gas-phase reaction SbI3 + H2O → SbI2(OH) + HI | transition-state theory on ωB97M-V//PBE0-D3(BJ) (remark: not checked against measurements; the barrier from the reactants' complex may be much higher) | log10 of the rate per molecule in s⁻¹ under 100 Pa of the co-reactant (200 °C) -4.4 | log10 of the rate per molecule in s⁻¹ under 100 Pa of the co-reactant (300 °C) -3.1 | log10 of the rate per molecule in s⁻¹ under 100 Pa of the co-reactant (400 °C) -2.2
gas-phase reaction P(OtBu)3 + H2O → P(OH)(OtBu)2 + tBuOH | transition-state theory on ωB97M(2)//PBE0-D3(BJ) (remark: not checked against measurements; the barrier from the reactants' complex may be much higher) | log10 of the rate per molecule in s⁻¹ under 100 Pa of the co-reactant (200 °C) -17.7 | log10 of the rate per molecule in s⁻¹ under 100 Pa of the co-reactant (300 °C) -14.3 | log10 of the rate per molecule in s⁻¹ under 100 Pa of the co-reactant (400 °C) -11.8
gas-phase reaction WH6 + H2O → WH5(OH) + H2 | transition-state theory on PBE0-D3(BJ) (remark: not checked against measurements; the reactants first form a complex; the barrier from the reactants' complex may be much higher) | log10 of the rate per molecule in s⁻¹ under 100 Pa of the co-reactant (200 °C) 6.5 | log10 of the rate per molecule in s⁻¹ under 100 Pa of the co-reactant (300 °C) 5.9 | log10 of the rate per molecule in s⁻¹ under 100 Pa of the co-reactant (400 °C) 5.6
the gas-phase reaction SbMe3 + HF → SbMe2F + CH4 | transition-state theory on CCSD(T)//PBE0-D3(BJ) (remark: not checked against measurements; the barrier from the reactants' complex may be much higher) | log10 of the rate per molecule in s⁻¹ under 100 Pa of the co-reactant (200 °C) -12.6 | log10 of the rate per molecule in s⁻¹ under 100 Pa of the co-reactant (300 °C) -9.8 | log10 of the rate per molecule in s⁻¹ under 100 Pa of the co-reactant (400 °C) -7.8